At the r2SCAN+rVV10 level, a surface Ru atom (bonded to 9 Ru, and to C of the adsorbate; level with the adsorbate-free surface's top heavy atom; one of 3 alike) beside reacted tricarbonyl(1,3-cyclohexadiene)ruthenium (split into C8H8O2Ru (on Ru) and CO (on Ru)) on Ru(0001) (clean surface) (coverage 0.99 per nm²) (remark: other products may be lower) shows a minimum Ru–Ru bond length of 2.61 Å, an upper end of the Ru–Ru bond-length range of 2.76 Å and a length of the Ru-C bond to the adsorbed species of 2.07 Å.